1. Al₄MgO₇ (C2/c, No. 15), neutral vacancy on the Mg sublattice (V_Mg), supercell of 48 atoms: HSE06 calculated widest DOS gap near the Fermi level E_F 4.068 eV, calculated electronic gap between occupied and empty levels 1.524 eV, net spin magnetization integrated over the cell 2 μB, highest spin magnetic moment among all atomic sites 0.739 μB